* orthorhombic Sc12Ni5Al(101) (Immm, orthorhombic), spin polarisation off: r²SCAN surface energy σ 1.44 J m⁻²
* orthorhombic Ce3CuSi2 (Pnma, orthorhombic): r2SCAN+rVV10 formation energy per atom -0.56 eV atom⁻¹